{"compound": "CsLuO8W2", "space_group": "P2/c, no. 13", "method": "DFT (r2SCAN)", "wavenumber of the most intense infrared band [cm-1]": 637, "highest infrared intensity among the vibrational modes [km/mol]": 1607, "total intensity of the IR-active modes [km/mol]": 9362, "highest polar LO phonon frequency [cm-1]": 978}
{"compound": "OSb2Sr2Zn2", "space_group": "P6_3/mmc, no. 194", "system": "positive charge carriers (holes)", "method": "r2SCAN + SOC", "remark": "The undoped crystal's own electrons and holes change the coefficient by 10 μV/K or more up to 10¹⁸ per cm³ at 900 K, and the second set's often at heavier doping and lower temperature too. Those values hang on the gap, and on giving electrons and holes the same relaxation time. r2SCAN usually makes a gap too narrow. HSE06 gives these bands a gap of 0.94 eV", "Seebeck coefficient S at T = 900 K and doping concentration 1e+18 cm⁻³ [uV/K]": 284, "Seebeck coefficient S at T = 900 K and doping concentration 1e+19 cm⁻³ [uV/K]": 291, "Seebeck coefficient S at T = 900 K and doping concentration 1e+20 cm⁻³ [uV/K]": 138}
{"compound": "CdMg2O3", "space_group": "Cc, no. 9", "method": "DFT (r2SCAN)", "remark": "signs depend on the cell's orientation", "piezoelectric matrix element d11 (strain-charge form) [pC/N]": 5.3, "piezoelectric matrix element d12 (strain-charge form) [pC/N]": -5.7, "piezoelectric matrix element d13 (strain-charge form) [pC/N]": 0.2, "piezoelectric matrix element d15 (strain-charge form) [pC/N]": 6.2, "piezoelectric matrix element d24 (strain-charge form) [pC/N]": 6.7, "piezoelectric matrix element d26 (strain-charge form) [pC/N]": -10.6}
{"compound": "La2ZnPtO6", "space_group": "P21/c", "system": "at 300 K", "method": "DFT (r2SCAN)", "κL along a in a single 100 nm grain [W/mK]": 3.0, "phonon thermal conductivity in the b direction inside one 100 nm grain [W/mK]": 2.6, "lattice thermal conductivity along the c axis within a single 100 nm grain [W/mK]": 3.1}
{"compound": "B2Se4Sr", "space_group": "Cc, no. 9", "method": "DFT (r2SCAN)", "wavenumber of the most intense infrared band [cm-1]": 537, "highest infrared intensity among the vibrational modes [km/mol]": 266, "total intensity of the IR-active modes [km/mol]": 1838, "highest polar LO phonon frequency [cm-1]": 809}
{"compound": "MgBe2Se3", "space_group": "Cc", "method": "DFT (r2SCAN)", "average self-force constant of Mg [N/m]": 112, "average self-force constant of Be [N/m]": 108, "average self-force constant of Se [N/m]": 146}
{"compound": "InSb-I", "system": "mobile electrons", "method": "r2SCAN + SOC", "remark": "The undoped crystal's own electrons and holes change the coefficient by 10 μV/K or more up to 10¹⁸ per cm³ at 600 K and up to 10¹⁹ at 900 K, and the second set's often at heavier doping and lower temperature too. Those values hang on the gap, and on giving electrons and holes the same relaxation time. r2SCAN can close a real gap. HSE06 gives these bands a gap of 0.12 eV", "max. power factor/τ (T = 300 K) [×10¹⁰ W/(m K² s)]": 0.78, "max. power factor/τ (T = 600 K) [×10¹⁰ W/(m K² s)]": 9.4, "max. power factor/τ (T = 900 K) [×10¹⁰ W/(m K² s)]": 30}
{"compound": "NdS2Tl", "space_group": "R-3m, no. 166", "method": "r2SCAN and r2SCAN+rVV10", "total (electronic + ionic) dielectric constant": 21.9}